hexagonal Sc$_{4}$AlC$_{2}$Pb (space group P-6m2) / LAK (remark: doubtful: it includes the strain energy of another functional's geometry) / formation enthalpy: -0.57 eV/atom
trigonal AlGaPSb (space group P3m1) / PET-MAD-S 1.6 (machine-learned potential) / formation enthalpy: -0.30 eV/atom
trigonal intermetallic IrAgCu$_{2}$Al$_{4}$ (space group P3m1) / DFT (LDA) (remark: doubtful: it includes the strain energy of another functional's geometry) / formation enthalpy: -0.37 eV/atom
orthorhombic intermetallic Ta$_{6}$W$_{5}$Nb (space group Immm) / DFT-PBEsol / formation enthalpy: -0.08 eV/atom
cubic intermetallic Mn$_{3}$Sn (space group Pm-3n) / DFT-HSE06 (remark: not the ground state; doubtful: it includes the strain energy of another functional's geometry) / formation enthalpy: 0.06 eV/atom
orthorhombic intermetallic Ti$_{6}$NbAl$_{5}$ (space group Cmmm) / r²SCAN+rVV10+SOC / formation enthalpy: -0.37 eV/atom
tetragonal intermetallic Sc$_{2}$PdRh (space group P4/mmm) / DFT-PBEsol / formation enthalpy: -0.96 eV/atom
trigonal rubidium thallium zinc antimonide RbTlZn$_{2}$Sb$_{2}$ (space group P-3m1) / PET-OMat-S (machine-learned potential) / formation enthalpy: -0.20 eV/atom
tetragonal ordered MgSe$_{0.8}$Te$_{0.2}$ (space group I4/mmm) / DFT-r2SCAN / formation enthalpy: -1.33 eV/atom
orthorhombic copper hafnium telluride Cu$_{2}$HfTe$_{3}$ (space group Imm2) / r²SCAN+SOC (remark: doubtful: it includes the strain energy of another functional's geometry) / formation enthalpy: -0.34 eV/atom
CuAu5 (space group C2/m) / r²SCAN-L (remark: doubtful: it includes the strain energy of another functional's geometry) / formation enthalpy: 0.01 eV/atom
rhombohedral calcium titanium fluoride CaTiF$_{6}$ (space group R-3m) / PET-MAD-S 1.6 (machine-learned potential) / formation enthalpy: -3.85 eV/atom
CaYCo (space group Cmcm), spins ferromagnetic / DFT-PBEsol / formation enthalpy: -0.09 eV/atom
tetragonal calcium lead selenide Ca$_{3}$PbSe$_{4}$ (space group P4/mmm) / MACE-MPA-0 (machine-learned potential) / formation enthalpy: -1.67 eV/atom
orthorhombic intermetallic Mn$_{3}$Al$_{2}$Sn (space group Cmmm) / DFT-PBEsol / formation enthalpy: -0.08 eV/atom
monoclinic WAgP$_{2}$S$_{6}$ (space group P2/c) / DFT (LDA) (remark: doubtful: it includes the strain energy of another functional's geometry) / formation enthalpy: -0.40 eV/atom
orthorhombic Y$_{8}$C$_{2}$BiPb$_{3}$ (space group Amm2) / DFT-HSE06 (remark: doubtful: it includes the strain energy of another functional's geometry) / formation enthalpy: -0.80 eV/atom
SrGeF6 (space group R-3m) / PET-MAD-S 1.6 (machine-learned potential) / formation enthalpy: -3.35 eV/atom
tetragonal cadmium aluminum telluride CdAl$_{2}$Te$_{4}$ (space group P-42m) / DFT-r2SCAN / formation enthalpy: -0.57 eV/atom
trigonal cesium lithium zinc fluoride CsLiZnF$_{6}$ (space group P-31c) / PET-MAD-S 1.6 (machine-learned potential) / formation enthalpy: -2.18 eV/atom
trigonal Ti$_{2}$Sn$_{3}$Se$_{7}$Te$_{3}$ (space group P3m1) / DFT-HSE06 (remark: doubtful: it includes the strain energy of another functional's geometry) / formation enthalpy: -0.59 eV/atom
rhombohedral scandium indium aluminum nitride Sc$_{2}$In$_{2}$AlN$_{5}$ (space group R3m), R3m ordered phase, 12% dissimilar pairs / MACE-MPA-0 (machine-learned potential) / formation enthalpy: -0.87 eV/atom
tetragonal lithium silicide Li$_{8}$Si (space group I4/mmm) / DFT-r2SCAN / formation enthalpy: -0.10 eV/atom
cubic SrGeS$_{3}$ (space group Pm-3m) / DFT (LDA) / formation enthalpy: -0.94 eV/atom